Calculated properties

formula, system, method, remark, result
the gas-phase reaction HfCpCl3 + Si(OH)(NH2)3 → Hf(OSi(NH2)3)Cl3 + CpH, second reactant: a molecular model of a silanol on nitride; surface modeled: silicon nitride, transition-state theory with Eckart tunneling on PBE0-D3(BJ)//ωB97X-D3(BJ), "not checked against measurements; another of the model's groups binds in the highest saddle, which may lie too low", log₁₀[k∞(100 °C)/(cm³ molec⁻¹ s⁻¹)] -18.9; log₁₀[k∞(200 °C)/(cm³ molec⁻¹ s⁻¹)] -18.6; log₁₀[k∞(300 °C)/(cm³ molec⁻¹ s⁻¹)] -18.4; log₁₀[k∞(400 °C)/(cm³ molec⁻¹ s⁻¹)] -18.2
the gas-phase silylation MoO2Cl2 + Si2Cl6 → MoO2(SiCl3)Cl + SiCl4, -, transition-state theory with Eckart tunneling on r²SCAN-D4//ωB97X-D3(BJ), not checked against measurements, log₁₀[k∞(100 °C)/(cm³ molec⁻¹ s⁻¹)] -48.0; log₁₀[k∞(200 °C)/(cm³ molec⁻¹ s⁻¹)] -41.2; log₁₀[k∞(300 °C)/(cm³ molec⁻¹ s⁻¹)] -36.7; log₁₀[k∞(400 °C)/(cm³ molec⁻¹ s⁻¹)] -33.6
the gas-phase oxidative addition WCp2 + SiH4 → WH(SiH3)Cp2, -, transition-state theory with Eckart tunneling on ωB97M-V//ωB97X-D3(BJ), "this method missed its lab check on rates; spin-contaminated; needs a change of spin, so may be far slower; may be far slower at low pressure; strong spin-orbit coupling is left out", "log10 k (k in cm³ molecule⁻¹ s⁻¹, 100 °C, singlet path, high-pressure limit) -17.8; log10 k (k in cm³ molecule⁻¹ s⁻¹, 200 °C, singlet path, high-pressure limit) -16.8; log10 k (k in cm³ molecule⁻¹ s⁻¹, 300 °C, singlet path, high-pressure limit) -16.1; log10 k (k in cm³ molecule⁻¹ s⁻¹, 400 °C, singlet path, high-pressure limit) -15.6"
the gas-phase silylation GaF3 + Si2H6 → Ga(SiH3)F2 + SiH3F, -, transition-state theory with Eckart tunneling on ωB97M-V//ωB97X-D3(BJ), not checked against measurements, log₁₀[k∞(100 °C)/(cm³ molec⁻¹ s⁻¹)] -19.2; log₁₀[k∞(200 °C)/(cm³ molec⁻¹ s⁻¹)] -18.1; log₁₀[k∞(300 °C)/(cm³ molec⁻¹ s⁻¹)] -17.4; log₁₀[k∞(400 °C)/(cm³ molec⁻¹ s⁻¹)] -16.8
gas-phase reaction Si(OCH3)3(CH2CH2CH3) + SiH(OSiH3)3 → SiH(OCH3)2(CH2CH2CH3) + Si(OCH3)(OSiH3)3, second reactant: a molecular model of a hydride; surface modeled: silica, transition-state theory with Eckart tunneling on ωB97M-V//ωB97X-D3(BJ), not checked against measurements, log₁₀[k∞(100 °C)/(cm³ molec⁻¹ s⁻¹)] -28.6; log₁₀[k∞(200 °C)/(cm³ molec⁻¹ s⁻¹)] -26.2; log₁₀[k∞(300 °C)/(cm³ molec⁻¹ s⁻¹)] -24.6; log₁₀[k∞(400 °C)/(cm³ molec⁻¹ s⁻¹)] -23.4
gas-phase reaction Hf(CH3O)3Cp + cyclo[NHSiH2NHSiH2] → Hf(cyclo[NSiH2NHSiH2])(CH3O)2Cp + CH3OH, second reactant: a molecular model of a silazane ring of two Si; surface modeled: silicon nitride, transition-state theory with Eckart tunneling on r²SCAN-D4//ωB97X-D3(BJ), not checked against measurements; a structure keeps a stray imaginary mode, log₁₀[k∞(100 °C)/(cm³ molec⁻¹ s⁻¹)] -21.3; log₁₀[k∞(200 °C)/(cm³ molec⁻¹ s⁻¹)] -20.2; log₁₀[k∞(300 °C)/(cm³ molec⁻¹ s⁻¹)] -19.5; log₁₀[k∞(400 °C)/(cm³ molec⁻¹ s⁻¹)] -19.0
gas-phase protolysis Cu(acac)2 + HCOOH → Cu(HCOO)(acac) + Hacac, "Hacac: acetylacetone (enol), acac: acetylacetonate", transition-state theory with Eckart tunneling on PBE0-D3(BJ)//ωB97X-D3(BJ), "the same calculation in ωB97M-V missed its lab check on rates; overstated, as the saddle lies below the reactants", log₁₀[k∞(100 °C)/(cm³ molec⁻¹ s⁻¹)] -14.9; log₁₀[k∞(200 °C)/(cm³ molec⁻¹ s⁻¹)] -14.8; log₁₀[k∞(300 °C)/(cm³ molec⁻¹ s⁻¹)] -14.8; log₁₀[k∞(400 °C)/(cm³ molec⁻¹ s⁻¹)] -14.7
the gas-phase abstraction Ti(N(CH3)2)4 + H → Ti(CH3NCH2)(N(CH3)2)3 + H2, -, transition-state theory with Eckart tunneling on PW6B95-D3(BJ)//ωB97X-D3(BJ), not checked against measurements, log₁₀[k∞(100 °C)/(cm³ molec⁻¹ s⁻¹)] -10.6; log₁₀[k∞(200 °C)/(cm³ molec⁻¹ s⁻¹)] -10.5; log₁₀[k∞(300 °C)/(cm³ molec⁻¹ s⁻¹)] -10.4; log₁₀[k∞(400 °C)/(cm³ molec⁻¹ s⁻¹)] -10.4
the gas-phase oxidative addition Fe(CO)4 + H2 → FeH2(CO)4, -, transition-state theory with Eckart tunneling on r²SCAN-D4//ωB97X-D3(BJ), "the same calculation in ωB97M-V missed its lab check on rates; in ωB97M-V at 300 °C it's limited by collisions, so only an upper bound; needs a change of spin, so may be far slower; overstated, as the saddle lies below the reactants; may be far slower at low pressure", "log10 k (k in cm³ molecule⁻¹ s⁻¹, 100 °C, singlet path, high-pressure limit) -8.8; log10 k (k in cm³ molecule⁻¹ s⁻¹, 200 °C, singlet path, high-pressure limit) -8.8; log10 k (k in cm³ molecule⁻¹ s⁻¹, 300 °C, singlet path, high-pressure limit) -8.7; log10 k (k in cm³ molecule⁻¹ s⁻¹, 400 °C, singlet path, high-pressure limit) -8.8"
gas-phase ligand exchange NiCp2 + AlCl3 → NiCpCl + AlCpCl2, -, transition-state theory with Eckart tunneling on ωB97M-V//ωB97X-D3(BJ), "not checked against measurements; in ωB97M-V at 300 °C it's limited by the products' separation, so only an upper bound; overstated, as the saddle lies below the reactants", log₁₀[k∞(100 °C)/(cm³ molec⁻¹ s⁻¹)] -16.4; log₁₀[k∞(200 °C)/(cm³ molec⁻¹ s⁻¹)] -14.6; log₁₀[k∞(300 °C)/(cm³ molec⁻¹ s⁻¹)] -13.5; log₁₀[k∞(400 °C)/(cm³ molec⁻¹ s⁻¹)] -13.0
the gas-phase ligand exchange Co(CH2CHCH2)(CO)3 + BH3 → CoH(CO)3 + BH2CH2CHCH2, -, transition-state theory with Eckart tunneling on PW6B95-D3(BJ)//ωB97X-D3(BJ), not checked against measurements, log₁₀[k∞(100 °C)/(cm³ molec⁻¹ s⁻¹)] -19.9; log₁₀[k∞(200 °C)/(cm³ molec⁻¹ s⁻¹)] -18.5; log₁₀[k∞(300 °C)/(cm³ molec⁻¹ s⁻¹)] -17.6; log₁₀[k∞(400 °C)/(cm³ molec⁻¹ s⁻¹)] -16.9
gas-phase reaction Al(CH3)3 + Si(NH2)(OSiH3)3 → Al(NHSi(OSiH3)3)(CH3)2 + CH4, second reactant: a molecular model of an amino group on oxide; surface modeled: silicon oxynitride, transition-state theory with Eckart tunneling on r²SCAN-D4//ωB97X-D3(BJ), not checked against measurements, log₁₀[k∞(100 °C)/(cm³ molec⁻¹ s⁻¹)] -15.5; log₁₀[k∞(200 °C)/(cm³ molec⁻¹ s⁻¹)] -15.7; log₁₀[k∞(300 °C)/(cm³ molec⁻¹ s⁻¹)] -15.8; log₁₀[k∞(400 °C)/(cm³ molec⁻¹ s⁻¹)] -15.8